HSE06 hybrid DFT run on Sr2NiSbO6 (I4/m) finished: calculated smallest direct gap = 1.98 eV, calculated electronic band gap Eg with SOC included = 1.29 eV
HSE06 hybrid DFT run on Ti3V2O9 (C2/c, #15) finished: calculated smallest direct gap = 2.32 eV
HSE06 hybrid DFT run on MnSb2N4H8S4 (C2/c, #15) finished: calculated smallest direct gap = 1.99 eV, calculated electronic band gap Eg with SOC included = 1.96 eV
r2SCAN meta-GGA run on La2CdIrO6 (P21/c, #14) finished: calculated smallest direct gap = 0.35 eV
HSE06 hybrid DFT run on NaSbTeSe (R3m, #160) finished: calculated smallest direct gap = 1.62 eV, calculated electronic band gap Eg with SOC included = 1.12 eV, calculated lowest direct bandgap including spin-orbit interaction = 1.40 eV
HSE06 hybrid DFT run on PtGeSeS2 (C2/m, #12) finished: calculated smallest direct gap = 1.78 eV, calculated electronic band gap Eg with SOC included = 1.72 eV, calculated lowest direct bandgap including spin-orbit interaction = 1.72 eV
HSE06 hybrid DFT run on Li2CeS3 (C2/c, #15) finished: calculated smallest direct gap = 2.20 eV, calculated electronic band gap Eg with SOC included = 1.93 eV, calculated lowest direct bandgap including spin-orbit interaction = 2.07 eV
HSE06 hybrid DFT run on AlTi3S6 (C2/c, #15) finished: calculated smallest direct gap = 1.25 eV